DFT results

According to r2SCAN meta-GGA, Y2Rh3Sn5 [Cmc21] has a mean Y Bader volume of 15.9 Å^3, a mean Rh Bader volume of 22.2 Å^3 and a mean Sn Bader volume of 22.4 Å^3.
According to r2SCAN meta-GGA, CsK3Mg2Sn2 intermetallic [Pm] has a mean Cs Bader volume of 44.5 Å^3, a mean K Bader volume of 27.7 Å^3, a mean Mg Bader volume of 20.1 Å^3 and a mean Sn Bader volume of 82.4 Å^3.
At the r2SCAN meta-GGA level, thallium yttrium mercury fluoride (TlYHgF6) [P312] shows a mean Tl Bader volume of 32.4 Å^3, a mean Y Bader volume of 12.7 Å^3, a mean Hg Bader volume of 19.4 Å^3 and a mean F Bader volume of 18.0 Å^3.
At the r2SCAN meta-GGA level, Pr3AsS5Cl2 [Cc] shows a mean Pr Bader volume of 19.5 Å^3, a mean As Bader volume of 18.2 Å^3, a mean S Bader volume of 27.3 Å^3 and a mean Cl Bader volume of 29.2 Å^3.
According to r2SCAN meta-GGA, sodium thallium gallium fluoride (NaTl2GaF6) [Fm-3m] has a mean Na Bader volume of 7.9 Å^3, a mean Tl Bader volume of 25.9 Å^3, a mean Ga Bader volume of 6.4 Å^3 and a mean F Bader volume of 13.7 Å^3.
At the r2SCAN meta-GGA level, Mn2Pd3Pt3 intermetallic [Pmmm] shows a mean Mn Bader volume of 10.1 Å^3, a mean Pd Bader volume of 15.2 Å^3 and a mean Pt Bader volume of 17.7 Å^3.
At the r2SCAN meta-GGA level, Hf2V3W intermetallic [R-3m] shows a mean Hf Bader volume of 15.8 Å^3, a mean V Bader volume of 14.7 Å^3 and a mean W Bader volume of 24.4 Å^3.
According to r2SCAN meta-GGA, zirconium titanium nickel arsenide (ZrTi2Ni4As4) [Pm] has a mean Zr Bader volume of 13.2 Å^3, a mean Ti Bader volume of 10.3 Å^3, a mean Ni Bader volume of 12.7 Å^3 and a mean As Bader volume of 20.1 Å^3.
According to r2SCAN+rVV10, RuSn6Bi2 [P-62m] has a mean Ru Bader volume of 19.8 Å^3, a mean Sn Bader volume of 25.9 Å^3 and a mean Bi Bader volume of 30.9 Å^3.
At the r2SCAN meta-GGA level, Ca2CuZn intermetallic [P4/mmm] shows a mean Ca Bader volume of 15.1 Å^3, a mean Cu Bader volume of 30.9 Å^3 and a mean Zn Bader volume of 31.7 Å^3.
According to r2SCAN meta-GGA, BaAu2In2 intermetallic [C2/m] has a mean Ba Bader volume of 27.9 Å^3, a mean Au Bader volume of 28.6 Å^3 and a mean In Bader volume of 25.0 Å^3.
According to r2SCAN+U+rVV10, cesium iron chloride (CsFe2Cl6) [C2] has a mean Cs Bader volume of 38.8 Å^3, a mean Fe Bader volume of 12.5 Å^3 and a mean Cl Bader volume of 33.8 Å^3.
According to r2SCAN meta-GGA, MnIr4Al3 intermetallic [Pmmm] has a mean Mn Bader volume of 9.2 Å^3, a mean Ir Bader volume of 21.7 Å^3 and a mean Al Bader volume of 4.2 Å^3.
According to r2SCAN+rVV10, lead yttrium iodide (PbY2I2) [P-3m1] has a mean Pb Bader volume of 43.8 Å^3, a mean Y Bader volume of 17.2 Å^3 and a mean I Bader volume of 49.4 Å^3.
According to r2SCAN meta-GGA, Ca3C3S [Cm] has a mean Ca Bader volume of 13.9 Å^3, a mean C Bader volume of 18.0 Å^3 and a mean S Bader volume of 34.4 Å^3.
According to r2SCAN meta-GGA, NiCuZn2 intermetallic [Fm-3m] has a mean Ni Bader volume of 12.6 Å^3, a mean Cu Bader volume of 12.1 Å^3 and a mean Zn Bader volume of 11.7 Å^3.